{"formula": "Mg2TiO4", "sg": "P4122", "xc": "r2SCAN", "modulus of elasticity in shear [GPa]": 79, "Young's modulus of elasticity [GPa]": 203}
{"formula": "tetragonal NbW7", "sg": "P4/mmm, No. 123", "xc": "r2SCAN", "E_form [eV per atom]": -0.04}
{"formula": "orthorhombic BaPd2Cd", "sg": "Pmmn, No. 59", "xc": "r²SCAN+rVV10", "density [g/cm^3]": 7.71, "energy relative to competing phases [meV per atom]": 56, "atomisation energy per atom [eV per atom]": 3.64, "electronic density of states at the Fermi level N(E_F) [per eV per atom]": 0.37}
{"formula": "trigonal CaMg2N2", "sg": "P-3m1, No. 164", "case": "gap: HSE06, wavelength: 365, pitch: 164, height: 292", "xc": "an index that was given by hand", "remark": "with an index that was given by hand", "metalens zone efficiency at 365 nm [%]": 53.7, "Re(ñ) of the film at 365 nm": 2.55, "imaginary part of the film's refractive index at 365 nm": 0.10}
{"formula": "NpPd8", "sg": "I4/mmm", "xc": "r2SCAN", "E_form [eV per atom]": -0.39}
{"formula": "tetragonal TiFeNi6", "sg": "P4/mmm, No. 123", "xc": "r2SCAN", "K_0 [GPa]": 213}
{"formula": "cubic UMn", "sg": "Fd-3m, No. 227", "xc": "PBEsol", "average volume per atom [Å^3/atom]": 15.1}
{"formula": "monoclinic LaY3S6(10-3) slab", "sg": "P2_1/m, No. 11", "xc": "r²SCAN+rVV10", "γ_surf [J/m²]": 0.90}
{"formula": "orthorhombic Er3RuC4(112) slab", "sg": "Immm, No. 71", "xc": "r2SCAN", "γ_surf [J/m²]": 1.39}
{"formula": "orthorhombic TiNbB2", "sg": "Amm2, No. 38", "xc": "linear response in r²SCAN", "e-ph coupling parameter λ from the r²SCAN meta-GGA": 0.32}
{"formula": "tetragonal Ti2CuIn", "sg": "P4/mmm, No. 123", "xc": "r2SCAN", "average volume per atom [Å^3/atom]": 16.8}
{"formula": "double perovskite Ca2ScTaO6", "xc": "r2SCAN", "clamped-ion permittivity ε_∞ computed with the r2SCAN functional": 4.30}
{"formula": "Li4Ni3Ti5O16", "sg": "Cm", "xc": "r²SCAN+U", "density [g/cm^3]": 4.17, "energy relative to competing phases [meV per atom]": 35}
{"formula": "monoclinic AgMgInSe3", "sg": "Cm, No. 8", "xc": "r2SCAN", "average volume per atom [Å^3/atom]": 27.5}
{"formula": "tetragonal MnCo2Ga3(102) slab", "sg": "P4/mmm, No. 123", "xc": "r2SCAN", "γ_surf [J/m²]": 1.58}
{"formula": "orthorhombic ScNiSn", "sg": "Pnma, No. 62", "xc": "r2SCAN", "median-to-maximum ratio of the plasma frequencies along the three principal axes": 0.83, "solar absorptance α_s (flat surface) [%]": 49, "visible light transmittance of a film 10 nm thick [%]": 29, "−Re(ε)/Im(ε) at a wavelength of 633 nm": 0.00, "R at 633 nm [%]": 47, "variation of reflectance R with polarisation at 633 nm [points]": 10}
{"formula": "ZnAlAsSe", "sg": "R3m", "xc": "HSE06+D3", "net spin moment [μ_B/atom]": 0.00}
{"formula": "D022 TiAl3", "sg": "I4/mmm, No. 139", "xc": "G₀W₀@r²SCAN", "excited-electron lifetime at 2 eV from one-shot GW [fs]": 7.1, "electron IMFP at 2 eV (G0W0) [nm]": 2.0, "electron IMFP at 5 eV (G0W0) [nm]": 1.2, "G0W0 hole lifetime at 2 eV [fs]": 5.3, "hot-hole inelastic mean free path λ_h at 2 eV from one-shot GW [nm]": 4.3}
{"formula": "rhombohedral SrBi2Te4", "sg": "R-3m, No. 166", "xc": "r²SCAN+rVV10", "phonon thermal conductivity κ_ph in the direction where it is highest, from the Boltzmann equation with r2SCAN at 300 K [W/mK]": 2.38}
{"formula": "CrSi2-type NbGe2", "xc": "r2SCAN", "Fermi velocity (RMS average) [10⁵ m/s]": 3.81, "intraband plasma frequency for a-axis polarisation [eV]": 3.29, "Drude plasma frequency for E ∥ b [eV]": 3.29, "plasma frequency along the c axis [eV]": 3.71}
{"formula": "rhombohedral Bi2GeSe4", "sg": "R3m, No. 160", "xc": "HSE06", "calculated lowest direct bandgap [eV]": 0.46}
{"formula": "monoclinic Pb6S5", "sg": "C2/m, No. 12", "xc": "optB86b-vdW", "E_form [eV per atom]": -0.45}
{"formula": "Cu6ScO8", "sg": "Fm-3m", "xc": "r²SCAN+U", "calculated energy band gap [eV]": 0.23}
{"formula": "magnetoplumbite-type CaAl12O19(10-10) slab", "xc": "r²SCAN+rVV10", "γ_surf [J/m²]": 2.33}